Calculated properties

rMS-RPBEl gives the Bi$_\text{Sn}$ defect (site 2 of 3) in Ge$_4$Se$_2$Sn$_3$Te$_5$ (space group Cm) (1 out of 9) a theoretical occupied-unoccupied gap of 0.000 eV.
HSE12s predicts that the Co$_\text{Pt}$ defect (site 2 of 2) in orthorhombic Pt$_3$Si (1 out of 24) has a density of electronic states g(E) within roughly 0.4 eV on either side of the Fermi level of 0.227 states/eV per atom, a near-E$_F$ spin polarization of -0.97 %, a total magnetization of the cell of 1.959 μ_B and a maximum site-projected spin moment of 2.028 μ_B.
GW (G0W0@PBEsol) gives a (11$\bar{2}$0)-oriented AsLaSSr surface (space group R3m) (6.5 Å slab) a theoretical electronic band gap of 1.4 eV.
r²SCAN predicts that Pd substituting for Pt (next to 8 Pt and 4 Y) in YMnPt6 (space group P4/mmm) (1 in 24) has an a-axis lattice constant of 4.005 Å, a c of 8.032 Å, a ⟨d$_{NN}$⟩ (dopant site, 12-fold coordination) of 2.886 Å and a relative variation of the volume per atom of -0.046 %.
r²SCAN predicts that the Li$_\text{Au}$ defect in Ag$_3$Au$_2$La$_3$ (space group P31m) (1 out of 6) has an energy of substitution of 1.9 eV.
r²SCAN+rVV10 predicts that a (100)-oriented AgO$_4$PZn surface (space group I$\bar{4}$) (7.7 Å slab) has an IP of 7.1 eV.
HISS+SOC gives Ni substituting for V in HfV2H4 (space group I41/a) (25% Ni) a density of electronic states g(E) within roughly 0.4 eV on either side of the Fermi level of 0.239 states/eV per atom.
r²SCAN predicts that RuSi$_2$Ta$_2$ (space group C2/m) has an E$_{form}$ of -0.6 eV atom⁻¹.
r²SCAN gives the (11-20) surface of Sc2SeS (space group P63/mmc) (5.5 Å film) a density of electronic states g(E) within roughly 0.4 eV on either side of the Fermi level of 0.520 states/eV per atom.
LDA gives a (010)-oriented BiGa$_2$In$_6$ surface (space group C2/m) (7.0 Å slab) a workfunction of 4.2 eV.
HSE gives a (010) surface slab of Ca$_2$MnO$_4$ (thickness t ≈ 14 Å (ordered-cell indices), Pb substitution at the outermost Ca sites) a theoretical electronic band gap of 2.2 eV.
r²SCAN predicts that Sn substituting for Al in BeAl2SiN4 (space group I-42m) (1 in 16) has an energy of substitution of 6.5 eV.